Calculated properties

According to r2SCAN+rVV10, amorphous zinc tin indium tungsten oxide (Zn0.36Sn0.31In0.2W0.13O1.67) (remark: a learned potential made the glass) has a ⟨Z*⟩ of In of 3.42 e, a ⟨Z*⟩ of O of -2.11 e, a ⟨Z*⟩ of Sn of 4.14 e, a ⟨Z*⟩ of W of 5.74 e and a ⟨Z*⟩ of Zn of 2.25 e. According to r2SCAN+rVV10, amorphous hafnium strontium oxide (Hf0.72Sr0.28O1.72) (remark: a learned potential made the glass) has a harmonic heat capacity at 100 K of 0.136 J g⁻¹ K⁻¹, a harmonic heat capacity at 150 K of 0.194 J g⁻¹ K⁻¹, a harmonic heat capacity at 200 K of 0.239 J g⁻¹ K⁻¹, a harmonic heat capacity at 250 K of 0.271 J g⁻¹ K⁻¹, a harmonic heat capacity at 300 K of 0.294 J g⁻¹ K⁻¹ and a harmonic heat capacity at 400 K of 0.324 J g⁻¹ K⁻¹. At the r²SCAN level, amorphous Ni50W28B22 (remark: a learned potential made the glass; this method failed its lab check) shows a total thermal conductivity at 600 K of 9.87 W m-1 K-1. At the HSE level, amorphous silicon lanthanum magnesium oxide (Si0.39La0.34Mg0.27O1.56) (remark: a learned potential made the glass) shows a calculated E_g including tail states of 5.489 eV.